Computed values

1. Sr2NF (R-3m): PBE (remark: without LO-TO splitting) highest Γ-point phonon frequency 414 cm-1
2. Al3AsPSb (#156), +1% uniaxial deformation along [11-20]: PBE (remark: without LO-TO splitting) highest Γ-point phonon frequency 415 cm-1